Calculated properties

HSE06 gives Mo incorporated on the In sublattice in bixbyite In2O3 (charge +2, spin 1/2, on the In site with 6 O at a mean 2.19 Å, about C2 symmetry, nucleus: Mo with 6 O at 1.87 to 2.19 Å, part of the defect and with the most spin) (remark: transition-metal guests' couplings missed their lab check; the orbital term is left out, and may be large) a smallest-magnitude principal component of the molybdenum-95 hyperfine interaction of 42.3 MHz, a ⁹⁵Mo HFC tensor principal component (intermediate in magnitude) of 71.9 MHz, a ⁹⁵Mo principal hyperfine coupling constant of largest magnitude of 161 MHz and a core contribution to the Fermi contact term of ⁹⁵Mo of 18.9 MHz.